1. a free-standing (010) film of 6 cation layers cut from polar orthorhombic (Pca21) ZrO2, polar axis c, with 1 × (O replaced by NH) on each face per 27 Å² cell: r2SCAN+rVV10 (remark: not checked against measurements) average bond length in cation layer 1 from the surface (averaged over both surfaces) 2.110 angstrom, average bond length in cation layer 2 from the surface (averaged over both surfaces) 2.123 angstrom, average bond length in cation layer 3 from the surface (averaged over both surfaces) 2.147 angstrom
2. gas-phase abstraction pathway from CuI + SiH3 to Cu + SiH3I: PBE0-D3(BJ)//ωB97X-D3(BJ) (remark: the same calculation in ωB97M-V missed its lab check on activation energies; the saddle lies below the separated products) doublet TS enthalpy relative to isolated reactants (T = 298 K) -57.2 kJ mol⁻¹